First-principles data

Calculations on a (010) slab of monoclinic ZrTe2 (zirconium(IV) telluride) [C2/m, no. 12] (3.9 Å thick) with GGA-PBEsol yield a valence band maximum below the vacuum level of 5.05 eV.
With HSE06 hybrid DFT, we obtain for a (100)-oriented monoclinic RbMgMnCl6 surface [C2, no. 5] (9.8 Å thick) a valence band maximum below the vacuum level of 7.92 eV.
Calculations on a (001)-oriented cubic Na3NbSe4 surface [I-43m, no. 217] (14.7 Å thick) with GGA-PBEsol yield a valence band maximum below the vacuum level of 5.70 eV.
With GAM, we obtain for a (11-20)-oriented trigonal ordered Ga0.5Al1.5NP surface [P3m1, no. 156] (8.7 Å thick) a valence band maximum below the vacuum level of 5.12 eV.
With HSE06 hybrid DFT, we obtain for a (11-20)-oriented rhombohedral BaCoF6 surface [R-3m, no. 166] (10.9 Å thick) (remark: doubtful: the cell isn't fully relaxed) a valence band maximum below the vacuum level of 10.28 eV.
With r2SCAN meta-GGA, we obtain for a (100)-oriented monoclinic La3NOS2 surface [C2/m, no. 12] (7.8 Å thick) a valence band maximum below the vacuum level of 3.76 eV.
Calculations on a (11-20)-oriented rhombohedral AlBAs2 surface [R3m, no. 160] (3.7 Å thick) with r2SCAN+D3(BJ) yield a valence band maximum below the vacuum level of 5.64 eV.
With rVV10, we obtain for an atomically thin sheet of rhombohedral MgPSe3 [R-3, no. 148] (number of layers: 3) a valence band maximum below the vacuum level of 6.05 eV.
With r2SCAN meta-GGA, we obtain for Ge substituting for As (site 2 of 2) in a sheet of As2O3 (1 in 8) (remark: doubtful) a valence band maximum below the vacuum level of 6.05 eV.
With r2SCAN+rVV10, we obtain for an atomically thin sheet of trigonal SnBr2 (tin dibromide) [P-3m1, no. 164] (number of layers: 2) a valence band maximum below the vacuum level of 6.54 eV.
With HSE06 hybrid DFT, we obtain for a (100) thin film of KLiS (about 13 Å thick, with cesium in place of the outermost potassium) a valence band maximum below the vacuum level of 4.03 eV.
Calculations on a (11-20)-oriented rhombohedral LuBiO3 surface [R3c, no. 161] (8.8 Å thick) with BEEF-vdW yield a valence band maximum below the vacuum level of 6.10 eV.